DFT results

MgZn5S2Te4 (space group P3m1, trigonal) | HSE06 hybrid DFT | calculated band gap 1.42 eV
Al2CO (space group I-42d) | HSE06 hybrid DFT (remark: doubtful: it includes the strain energy of another functional's geometry) | formation energy -1.35 eV/atom
BeHg2Zn2Se5 (space group I-4m2, tetragonal), uniaxial [100] strain of +1.2% | N12-SX | calculated smallest direct gap 1.349 eV
HfZrAl (space group Pm, monoclinic) | HSE06 hybrid DFT | density of states within about 0.4 eV of the Fermi level 0.470 states/eV per atom | highest zone-centre vibration of the computed cell 340.5 cm⁻¹